Calculated properties

entrance-channel complex of the gas-phase Ni(CH2CHCH2)2 + Zn(C2H5)2 → Ni(CH2CHCH2)(C2H5) + Zn(CH2CHCH2)(C2H5) exchange reaction, singlet / ωB97X-D3(BJ) / entropy change from the isolated reactants at 298 K and 1 bar -173.2 J/(mol K) / Hirshfeld partial charge summed over the first reactant's atoms 0.15 e
cubic Cu2HfIn (Fm-3m), r2SCAN structure / LAK + Boltzmann transport with a constant relaxation time (remark: the same calculation in r2SCAN missed its lab check on Hall coefficients for a constant mean free path) / ordinary Hall coefficient for ωcτ ≪ 1 at 295 K (RH < 0 for electrons) -2.35 ×10⁻¹⁰ m³/C
β-silicon nitride (P63/m), La_Si defect, charge -1, La relaxed off the site, like an interstitial beside a vacancy, no free-carrier scattering, 1e20 defects/cm³, averaged over directions / PBEsol (partly with r2SCAN force constants) + T-matrix and Boltzmann transport (remark: the same calculation in r2SCAN missed its lab check on dopants that give free carriers; the defect's scattering is probably a little low; this method makes the pure crystal's conductivity far too high) / excess thermal resistivity at 300 K 15 m K/kW
Mo(NMe2)4 adsorbed on amorphous SiO2 with 4.1 OH per nm², coverage 0.69 per nm², intact / r2SCAN+rVV10 (remark: one small patch, and a learned potential made the glass; the surface is metastable, as it has a lower form; at best metastable, as a reacted form is lower in r2SCAN+rVV10) / net Bader charge of the adsorbate 0.18 e / adsorption-induced vacuum level shift -0.84 eV
gas-phase ion-pair formation e⁻ + LaEtCl2 → LaCl2⁺ + C2H5⁻ + e⁻ / ωB97M-V//ωB97X-D3(BJ) (remark: not checked against measurements) / Eth (thermochemical, 0 K) 8.91 eV
cubic indium phosphide (F-43m), Ti_i defect / DD-RSH-CAM / r_min(Ti–P), charge state q = +4 2.40 angstrom / r_min(Ti–P), charge state q = +3 2.46 angstrom / r_min(Ti–P), charge state q = +2 2.48 angstrom / r_min(Ti–In), charge state q = +1 2.77 angstrom
bare RuAl(110), N atom (bonded to 2 C and Zr; N-C 1.45 Å, N-Zr 2.12 Å) of intact adsorbed Zr(NMe2)4, coverage 1.00 per nm² / RPBE ΔSCF on r2SCAN+rVV10 geometries (remark: its lab check passed, but had no case like this; the hole is probably overscreened in this small cell; a charge-transfer final state, so the main line may lie higher) / N 1s core-level binding energy relative to EF (calibrated against one experimental peak) 397.72 eV
the gas-phase dissociative ionization e⁻ + HNO3 → HONO⁺ + O + 2 e⁻, parent molecule: nitric acid / r2SCAN-D4//ωB97X-D3(BJ) / Eth (thermochemical, 0 K) 14.07 eV